r2SCAN+rVV10 run on amorphous-phase Nb2O5, reaction Nb-O + H2O → Nb-OH + H-O of one molecule with one Nb-O bond, at one 1.86 Å bond picked for a low transition state and for a low product, with the attacked Nb bonded to 5 O, and the leaving O to 2 Nb at an angle of 110° to the bond, with the molecule beside it, before it reacts (remark: a learned potential made the glass; other bonds change too) finished: internuclear distance r between the attacked niobium and the leaving oxygen = 1.88 angstrom, interatomic distance from the attacked Nb center to the O of the reacting molecule = 2.12 angstrom, distance of the transferred hydrogen atom from the molecule's oxygen atom = 1.02 angstrom, distance of the transferred hydrogen atom from the leaving oxygen atom = 2.46 angstrom